Computed values

[rev-vdW-DF2] reaction MoO2(acac)2(g) + 4 HCHO(g) → Mo(s) + 2 C2H2(g) + 10 CO(g) + 9 H2(g), acac: acetylacetonate (remark: this method missed its lab check, putting depositions too far uphill): electronic reaction energy = 16.90 eV, reaction free energy with each gas at 1 bar (200 °C) = 3.88 eV, reaction free energy with each gas at 1 bar (300 °C) = 1.65 eV, reaction free energy with each gas at 1 bar (400 °C) = -0.60 eV